Calculated properties

At the r2SCAN+rVV10 level, a Cd atom (bonded to 2 C) of gaseous dimethylcadmium (CdMe2) (isolated molecule) shows a cadmium–carbon bond length of 2.11 angstrom.